Compound; System; Functional; Remark; ¹¹⁵In nuclear quadrupole coupling constant (C_Q) [MHz]
low-density a-InGaZnO4 model with ρ = 5.53 g·cm⁻³; "In atom (bonded to 5 O; 3.95 Å from the defect) at interstitial H (charge +1; as a hydroxyl; nearest metals Ga at 2.3 Å, Ga at 2.3 Å, Zn at 2.5 Å, In at 2.9 Å and In at 3.0 Å)"; HSE06 on r2SCAN geometries; "such values missed their lab check, which had only other elements; a learned potential made the glass; includes a lasting rearrangement of the glass"; 144
amorphous In-Ga-Zn oxide (In:Ga:Zn = 4:1:1); "In atom (bonded to 6 O; 3.94 Å from the defect) at an O vacancy (charge 0; the missing O was bonded to 3 In and 1 Zn; nearest metals Zn at 1.9 Å, In at 2.0 Å, In at 2.1 Å, In at 2.3 Å and In at 3.7 Å)"; LAK on r2SCAN geometries; "such values missed their lab check, which had only other elements; a learned potential made the glass; it may ionize in a larger cell"; -292